{"formula": "ordered Sn0.25Ge0.25Si0.5", "sg": "#122", "case": "holes in the valence band", "xc": "r2SCAN + SOC", "remark": "The undoped crystal's own electrons and holes change the coefficient by 10 μV/K or more up to 10¹⁹ per cm³ at 900 K, and the second set's often at heavier doping and lower temperature too. Those values hang on the gap, and on giving electrons and holes the same relaxation time. r2SCAN usually makes a gap too narrow. HSE06 gives these bands a gap of 0.97 eV", "Seebeck coefficient S at T = 600 K and doping concentration 1e+18 cm⁻³ [μV K⁻¹]": 524, "Seebeck coefficient S at T = 600 K and doping concentration 1e+19 cm⁻³ [μV K⁻¹]": 334, "Seebeck coefficient S at T = 600 K and doping concentration 1e+20 cm⁻³ [μV K⁻¹]": 166, "Seebeck coefficient S at T = 600 K and doping concentration 1e+21 cm⁻³ [μV K⁻¹]": 61}
{"formula": "La2SiO5", "sg": "#15", "case": "holes in the valence band", "xc": "r2SCAN + SOC", "Seebeck coefficient S at T = 600 K and doping concentration 1e+18 cm⁻³ [μV K⁻¹]": 712, "Seebeck coefficient S at T = 600 K and doping concentration 1e+19 cm⁻³ [μV K⁻¹]": 514, "Seebeck coefficient S at T = 600 K and doping concentration 1e+20 cm⁻³ [μV K⁻¹]": 316, "Seebeck coefficient S at T = 600 K and doping concentration 1e+21 cm⁻³ [μV K⁻¹]": 119}
{"formula": "YAg3P2S8", "sg": "#15", "case": "n-type conduction", "xc": "HSE06 + SOC", "Seebeck coefficient S at T = 600 K and doping concentration 1e+18 cm⁻³ [μV K⁻¹]": -654, "Seebeck coefficient S at T = 600 K and doping concentration 1e+19 cm⁻³ [μV K⁻¹]": -456, "Seebeck coefficient S at T = 600 K and doping concentration 1e+20 cm⁻³ [μV K⁻¹]": -264, "Seebeck coefficient S at T = 600 K and doping concentration 1e+21 cm⁻³ [μV K⁻¹]": -92}
{"formula": "Zn2PdO4", "sg": "#74", "case": "n-type conduction", "xc": "HSE06 + SOC", "Seebeck coefficient S at T = 600 K and doping concentration 1e+18 cm⁻³ [μV K⁻¹]": -571, "Seebeck coefficient S at T = 600 K and doping concentration 1e+19 cm⁻³ [μV K⁻¹]": -379, "Seebeck coefficient S at T = 600 K and doping concentration 1e+20 cm⁻³ [μV K⁻¹]": -222, "Seebeck coefficient S at T = 600 K and doping concentration 1e+21 cm⁻³ [μV K⁻¹]": -111}
{"formula": "Dion–Jacobson layered perovskite CsSr2Nb3O10", "case": "n-type conduction", "xc": "HSE06 + SOC", "Seebeck coefficient S at T = 600 K and doping concentration 1e+18 cm⁻³ [μV K⁻¹]": -490, "Seebeck coefficient S at T = 600 K and doping concentration 1e+19 cm⁻³ [μV K⁻¹]": -292, "Seebeck coefficient S at T = 600 K and doping concentration 1e+20 cm⁻³ [μV K⁻¹]": -101}
{"formula": "Pb3GeO5", "sg": "#4", "case": "n-type conduction", "xc": "r2SCAN + SOC", "Seebeck coefficient S at T = 600 K and doping concentration 1e+18 cm⁻³ [μV K⁻¹]": -580, "Seebeck coefficient S at T = 600 K and doping concentration 1e+19 cm⁻³ [μV K⁻¹]": -383, "Seebeck coefficient S at T = 600 K and doping concentration 1e+20 cm⁻³ [μV K⁻¹]": -195, "Seebeck coefficient S at T = 600 K and doping concentration 1e+21 cm⁻³ [μV K⁻¹]": -71}
{"formula": "CuNb3O8", "sg": "#14", "case": "n-type conduction", "xc": "HSE06 + SOC", "remark": "The electrons are so heavy that they may hop rather than move in bands, which the calculation assumes", "Seebeck coefficient S at T = 600 K and doping concentration 1e+18 cm⁻³ [μV K⁻¹]": -775, "Seebeck coefficient S at T = 600 K and doping concentration 1e+19 cm⁻³ [μV K⁻¹]": -577, "Seebeck coefficient S at T = 600 K and doping concentration 1e+20 cm⁻³ [μV K⁻¹]": -380, "Seebeck coefficient S at T = 600 K and doping concentration 1e+21 cm⁻³ [μV K⁻¹]": -191}
{"formula": "CuGaTeSe", "sg": "#9", "case": "n-type conduction", "xc": "HSE06 + SOC", "Seebeck coefficient S at T = 600 K and doping concentration 1e+18 cm⁻³ [μV K⁻¹]": -317, "Seebeck coefficient S at T = 600 K and doping concentration 1e+19 cm⁻³ [μV K⁻¹]": -150, "Seebeck coefficient S at T = 600 K and doping concentration 1e+20 cm⁻³ [μV K⁻¹]": -99}
{"formula": "AsS2", "sg": "#4", "case": "holes in the valence band", "xc": "HSE06 + SOC", "Seebeck coefficient S at T = 600 K and doping concentration 1e+18 cm⁻³ [μV K⁻¹]": 617, "Seebeck coefficient S at T = 600 K and doping concentration 1e+19 cm⁻³ [μV K⁻¹]": 419, "Seebeck coefficient S at T = 600 K and doping concentration 1e+20 cm⁻³ [μV K⁻¹]": 229, "Seebeck coefficient S at T = 600 K and doping concentration 1e+21 cm⁻³ [μV K⁻¹]": 80}
{"formula": "ZnTiF6", "sg": "#148", "case": "holes in the valence band", "xc": "HSE06 + SOC", "Seebeck coefficient S at T = 600 K and doping concentration 1e+18 cm⁻³ [μV K⁻¹]": 848, "Seebeck coefficient S at T = 600 K and doping concentration 1e+19 cm⁻³ [μV K⁻¹]": 650, "Seebeck coefficient S at T = 600 K and doping concentration 1e+20 cm⁻³ [μV K⁻¹]": 452, "Seebeck coefficient S at T = 600 K and doping concentration 1e+21 cm⁻³ [μV K⁻¹]": 256}
{"formula": "Li4(OH)3Br", "sg": "P21/m", "case": "electrons", "xc": "HSE06 + SOC", "Seebeck coefficient S at T = 600 K and doping concentration 1e+18 cm⁻³ [μV K⁻¹]": -507, "Seebeck coefficient S at T = 600 K and doping concentration 1e+19 cm⁻³ [μV K⁻¹]": -311, "Seebeck coefficient S at T = 600 K and doping concentration 1e+20 cm⁻³ [μV K⁻¹]": -134}
{"formula": "Cu2ZnSiTeS3", "sg": "#8", "case": "n-type conduction", "xc": "r2SCAN + SOC", "Seebeck coefficient S at T = 600 K and doping concentration 1e+18 cm⁻³ [μV K⁻¹]": -460, "Seebeck coefficient S at T = 600 K and doping concentration 1e+19 cm⁻³ [μV K⁻¹]": -274, "Seebeck coefficient S at T = 600 K and doping concentration 1e+20 cm⁻³ [μV K⁻¹]": -135, "Seebeck coefficient S at T = 600 K and doping concentration 1e+21 cm⁻³ [μV K⁻¹]": -68}